DFT results

oxygen vacancy occupied by two hydrogen atoms in low-density amorphous InGaZnO$_4$ (5.53 g/cm³), avg. over sites by HSE06 (relaxed in HSE06) + transition-state theory with r2SCAN prefactors (remark: a learned potential made the glass; not checked against measurements) -> log10 of the lowest-barrier reaction rate (per second) from two H on metals to one H on metal and a hydroxyl at 100 °C in charge state 0 -7.3, log10 of the lowest-barrier reaction rate (per second) from two H on metals to one H on metal and a hydroxyl at 250 °C in charge state 0 -1.4, log10 of the lowest-barrier reaction rate (per second) from two H on metals to one H on metal and a hydroxyl at 400 °C in charge state 0 1.9